DFT results

PBE0-D3(BJ)//ωB97X-D3(BJ) run on gas-phase conversion of ScBr3 to Sc(NH2NH)Br2 via protonolysis by N2H4 with release of HBr (remark: the same calculation in ωB97M-V missed its lab check on transition metals' reaction enthalpies) finished: ΔH of reaction at 298 K = 20.8 kJ mol⁻¹
r2SCAN on r2SCAN+rVV10 geometries run on amorphous HfO2 with 6.7 OH per nm², F atom (bonded to C, and to Hf of the surface) of intact adsorbed CHF3, coverage 0.84 per nm² (remark: one small patch, and a learned potential made the glass) finished: Bader charge on F in the ground state = -0.68 e, F Bader charge (core-hole state, incl. hole charge) = 0.05 e, core-hole-induced increase in the adsorbate's Bader electron count (overestimates CT) = 0.09
r2SCAN meta-GGA run on amorphous InGaZnO4, In atom (neighbours O at 2.07, 2.12, 2.19, 2.23 and 2.35 Å; H at 1.91 Å; nearest metal Zn at 2.96 Å; 1.91 Å from the defect) at interstitial H (charge 0; as H on metal; nearest metals Zn at 1.7 Å, In at 1.9 Å, Ga at 2.8 Å, Zn at 2.8 Å and In at 2.9 Å) (remark: a learned potential made the glass; the structure isn't a minimum in HSE06; this form is never the stable one in HSE06) finished: s-orbital spin population in the atom's PAW sphere = -0.003 electrons, p-orbital spin population in the atom's PAW sphere = 0.004 electrons, d-orbital spin population in the atom's PAW sphere = 0.023 electrons
r2SCAN+rVV10//rev-vdW-DF2 run on the reaction CH3CH2CH* → CH3CH2C* + H* on Pt(111) (remark: the same calculation in rev-vdW-DF2 missed its lab check; the saddle has no imaginary mode on a rigid slab; the saddle is mainly another motion than the bond's breaking) finished: intrinsic activation energy of the surface step, from the adsorbed reactant = 0.15 eV
PBE0-D3(BJ)//ωB97X-D3(BJ) run on the gas-phase dissociative electron attachment e⁻ + Sb(SH)3 → Sb(SH)2⁻ + SH (remark: not checked against measurements) finished: 0 K thermochemical limit for the reaction = 0.76 eV
r2SCAN with HSE06 band edges run on monoclinic Al7GaN8 (space group Cm, #8), Co_{Ga} defect, an ordered alloy, in the growth that favours it most, with chemical potentials relative to the elements of -0.12 eV for Co and -0.27 eV for Ga (remark: not checked against measurements) finished: charge-state +2 formation energy (EF at the VB maximum) = 0.98 eV, charge-state +1 formation energy (EF at the VB maximum) = 1.46 eV, charge-state 0 formation energy (EF at the VB maximum) = 2.58 eV, charge-state -1 formation energy (EF at the VB maximum) = 5.01 eV, charge-state -2 formation energy (EF at the VB maximum) = 10.33 eV, defect formation energy at mid-gap = 2.39 eV
r2SCAN+rVV10 run on a shorted capacitor of tetragonal (P4mm) PbTiO3 (001) between RuO2-ended SrRuO3(001) electrodes, 17 cation planes thick, ending in PbO, cubic perovskite SrRuO3 strained to fit the film, abrupt single-domain model, with Sr in place of all the outermost cations at its top interface, polarized toward the top interface, planes counted from the interface that the polarization points away from (remark: not checked against measurements) finished: out-of-plane polar cation–anion displacement in cation layer 13 = 0.23 angstrom, out-of-plane polar cation–anion displacement in cation layer 14 = 0.19 angstrom, out-of-plane polar cation–anion displacement in cation layer 15 = 0.23 angstrom, out-of-plane polar cation–anion displacement in cation layer 16 = 0.15 angstrom, out-of-plane polar cation–anion displacement in cation layer 17 = 0.23 angstrom
ωB97M-V//ωB97X-D3(BJ) run on gas-phase dissociative ionization e⁻ + Ru(cod) → Ru⁺ + cod + 2 e⁻, cod: 1,5-cyclooctadiene (remark: not checked against measurements; far from the other functionals; an atom's spin-orbit lowering may be too small) finished: 0 K thermochemical limit for the reaction = 9.77 eV
r2SCAN+rVV10 run on single Sn adatom on a free-standing h-BN monolayer containing a divacancy (remark: not checked against measurements; leaving the opening costs more) finished: penetration barrier through the sheet from the landing site = 1.27 eV
r2SCAN meta-GGA run on beta-silicon nitride, (C_{N}–C_{Si}) defect complex, charge -1, Cs symmetry, atom: one of the defect's two C, with 1 C and 2 N as neighbours (remark: further local modes may be missing) finished: Einstein wavenumber ν̃_E in the stiffest direction with the remaining atoms held fixed = 1169 cm-1, single-atom vibrational frequency along the axis of intermediate stiffness with all other atoms frozen = 866 cm-1, Einstein-oscillator wavenumber ν̃_E for one atom vibrating along its axis of smallest force constant in an otherwise rigid lattice = 562 cm-1
r2SCAN+rVV10 run on porous organosilica glass (SiCOH) with Me/Si = 2/3 (simulation cell: Si27C18O45H54), reaction Si-O + H2 → Si-H + H-O of one molecule with one Si-O bond, at one 1.61 Å bond picked as typical, with the attacked Si bonded to 4 O, and the leaving O to 2 Si at an angle of 143° to the bond (remark: the glass is a bond-switching model) finished: zero-point contribution to the precursor-state energy (referenced to the gas-phase molecule and pristine glass) = 0.02 eV, ZPE correction to the TS energy (relative to the gas-phase molecule and the empty glass) = 0.12 eV, ΔZPE of reaction (vs. free molecule + bare glass) = 0.23 eV
rev-vdW-DF2 run on reaction dmap* → CH3N(CH3)CH2C(CH3)O* + H* on Ni/Si-terminated NiSi(010) (axes b < a < c), dmap: 1-dimethylamino-2-propoxide (remark: not checked against measurements) finished: reaction energy with each species adsorbed separately = -0.28 eV
RPBE//rev-vdW-DF2 run on COH adsorbed on Si-terminated C54-TiSi2(111) (remark: the same calculation in rev-vdW-DF2 missed its lab check) finished: formation energy E_f with respect to gaseous CH4, H2O and H2 = 2.92 eV
r2SCAN+rVV10 run on monoclinic (P21/c) Hf0.5Zr0.5O2 with Sr on 3.12% of the cation sites and compensating vacancies on 1.56% of the O sites, clamped to the polar phase's (001) plane at +2% biaxial strain, in its own lowest orientation, one quasi-random Zr16Hf15SrO63 cell finished: crystal volume per cation-sublattice site = 35.07 Å^3, σin-plane, mean (+ tensile, − compressive) = -0.3 GPa
a collision-limit estimate on ωB97M(2)//PBE0-D3(BJ) run on the gas-phase reaction SiF4(NH2Me) → SiF4 + MeNH2 (remark: not checked against measurements; at the collision or kT/h limit) finished: log10(k∞,max/s⁻¹) at 300 °C = 13.1
r2SCAN+rVV10 run on a shorted capacitor of polar (Pca21) Hf0.5Zr0.5O2 (001) between Si-ended CoSi2(001) electrodes, 8 cation planes thick, ordered alloy, fluorite-type CoSi2 strained to fit the film, abrupt single-domain model, polarization counted from cubic fluorite, with 1 O removed for each outermost cation at its top interface, polarized away from the top interface, at the interface that the polarization points toward (remark: not checked against measurements; the electrode is strained by up to 5.1%) finished: areal density of Zr(film)–Si(electrode) contacts = 15.1 per nm², shortest distance from a film zirconium atom to an electrode silicon atom = 2.82 angstrom, average Zr(film)–Si(electrode) contact distance = 2.93 angstrom